First-principles data

Q: What does rev-vdW-DF2 give for the reaction SiH3CH3* → CH3* + SiH3* on Si-terminated tetragonal MoSi2(112) precovered with 6.5 Br per nm² (1.24 nm² cell) (remark: this method missed its lab check on clean surfaces' barriers; the surface itself rearranges; the layer rearranges into a higher form than its reference, and a lower one may exist; the layer has a lower arrangement that the search missed)?
A: The reverse activation barrier from the separately adsorbed products is 2.52 eV.

Q: What does rev-vdW-DF2 give for CHCCH adsorbed on Ir(100) (remark: this method missed its lab check)?
A: The formation energy (against CH4(g) and H2(g)) is 2.60 eV.

Task: estimate the PBEsol ΔSCF on r²SCAN geometries result for a Ta atom (bonded to 5 N at 2.05 to 2.18 Å; 2.2 Å from the defect's centre; in the electrode's outer plane) at an O vacancy (2.0 Å into the amorphous Al2O3 from the electrode's outer plane) in a stack of TaN(001)–amorphous Al<sub>2</sub>O<sub>3</sub>–TaN(001) junction with O added at an areal density of 4.8 nm⁻² (remark: atoms' shifts narrowly missed their lab check; one small model of the interface; the stack has a lower, rebuilt form; includes a wider rearrangement of the stack).
Answer: core-level Ta 4f binding-energy shift (relative to the same atom without the defect) -0.25 eV, initial-state part of the Ta 4f shift (relative to the same atom without the defect) -0.18 eV and final-state (screening) part of the Ta 4f shift (relative to the same atom without the defect) -0.07 eV

Task: estimate the DFT-r2SCAN result for a Zn atom (neighbours O at 1.89, 1.90 and 1.91 Å; nearest metal Ga at 2.88 Å; 2.32 Å from the defect) at an O vacancy (charge +2; the missing O was bonded to 1 Ga and 3 Zn; nearest metals Zn at 2.3 Å, Zn at 2.4 Å, Zn at 2.5 Å, Ga at 3.1 Å and Zn at 3.4 Å) in a-GaZnO (Ga:Zn = 1:5) (remark: such values missed their lab check; a learned potential made the glass; includes a lasting rearrangement of the glass).
Answer: quadrupole coupling C_Q of ⁶⁷Zn 55.2 MHz and field-gradient asymmetry η 0.17

Task: estimate the DD-PBE0 on HSE06 geometries result for substitutional Au on the Hf site in ordered Hf<sub>0.5</sub>Zr<sub>0.5</sub>O<sub>2</sub> (space group Pc) (polar orthorhombic phase, Hf and Zr in alternate (001) planes, charge -2, spin 1/2, about C1 symmetry, nucleus: Au with 4 O at 2.09 to 2.24 Å, part of the defect and with the most spin).
Answer: net spin on the atom (in its Voronoi cell) 0.554 electrons

Task: estimate the HSE06 on r²SCAN geometries result for an O atom (neighbours Zn at 1.92 Å (which has 4 O), Zn at 1.97 Å (4 O), Zn at 1.99 Å (4 O), In at 2.22 Å (6 O); 3.55 Å from the defect) at an O vacancy (charge 0; the missing O was bonded to 4 Zn; nearest metals Zn at 1.6 Å, Zn at 1.7 Å, Zn at 1.8 Å, Zn at 2.4 Å and Zn at 3.4 Å) in amorphous In-Zn oxide (In:Zn = 1:2) (remark: such values missed their lab check; a learned potential made the glass; the sign means little, as η is near 1).
Answer: quadrupole coupling C_Q of ¹⁷O -1.44 MHz and field-gradient asymmetry η 0.99

Q: What does DFT-HSE06 give for Cl on O's site next to Zr on Al's site in α-Al2O3 (space group R-3c) (charge 0, spin 1, about C1 symmetry, nucleus: Al with 5 O at 1.77 to 2.04 Å and 1 Cl at 2.11 Å, 4.0 Å from the atom with the most spin) (remark: the ground state is unsure; the isotropic part lacks core polarization)?
A: The isotropic ²⁷Al hyperfine coupling a is 34.6 MHz and the axial ²⁷Al hyperfine coupling b (A∥ = a + 2b) is 1.69 MHz.

Q: What does DFT-r2SCAN give for substitutional As on the In site in ordered In<sub>0.5</sub>Al<sub>0.5</sub>P (space group P-4m2)?
A: The Bader charge of the As atom (defect charge +2) is 0.29 e, the Bader charge of the As atom (defect charge +1) is 0.35 e, the Bader charge of the As atom (defect charge 0) is 0.39 e, the Bader charge of the As atom (defect charge -1) is 0.22 e and the Bader charge of the As atom (defect charge -2) is -0.02 e.

Q: What does PBEsol ΔSCF on r²SCAN geometries give for substitutional Al on the Zr site complexed with substitutional Ga on the Zr site in monoclinic ZrO<sub>2</sub> (space group P2<sub>1</sub>/c) (charge 0, atom: Al with 6 O at 1.85 to 2.16 Å, part of the defect) (remark: such values missed their lab check, which had only other elements)?
A: The core-level Al 2p binding-energy shift (relative to Al on Zr's site at charge -1) is -0.33 eV.

Task: estimate the harmonic transition-state theory on r²SCAN+rVV10//rev-vdW-DF2 result for the reaction Al(N(CH3)2)2(iPr-amd)* → Al(N(CH3)2)2* + iPr-amd* on Al-terminated Ni2Al3(10-11) (iPr-amd: N,N'-diisopropylacetamidinate) (remark: the same calculation in rev-vdW-DF2 missed its lab check on barriers).
Answer: log10 of the forward rate constant in s⁻¹ (200 °C) -2.7, log10 of the forward rate constant in s⁻¹ (300 °C) 0.0, log10 of the forward rate constant in s⁻¹ (400 °C) 1.9, log10 of the backward rate constant in s⁻¹ (300 °C, per site at unit coverages) -7.5 and log10 of the reaction probability per collision from the gas (300 °C) -0.1

Q: What does r²SCAN+rVV10 give for the reaction Ti-O + HBr → Ti-Br + H-O of one molecule with one Ti-O bond in a-TiO<sub>2</sub> (in the final state of the reaction at Ti in 6-fold O coordination, cleaving a typical 1.74 Å bond to O that linked 2 Ti at an angle of 165°) (remark: a learned potential made the glass; other bonds change too; the molecule splits at another bond first; the attacked bond doesn't fully break)?
A: The Bader charge of the attacked Ti is 2.28 e, the Bader charge of the leaving O is -1.22 e, the Bader charge of the molecule's Br is -0.53 e and the Bader charge of the transferred H is 0.68 e.

Task: estimate the DFT-r2SCAN result for Sb diffusing by the vacancy mechanism in Nb (space group Im-3m) (Nb-site substitutional–vacancy pair, vacancy also on the Nb site).
Answer: Bader charge of Sb (at the transition state) -1.14 e, magnetic moment of Sb (at the transition state) 0 μB, relaxation volume (at the transition state) -5.4 Å³ and shortest Sb-Nb distance (at the transition state) 2.89 Å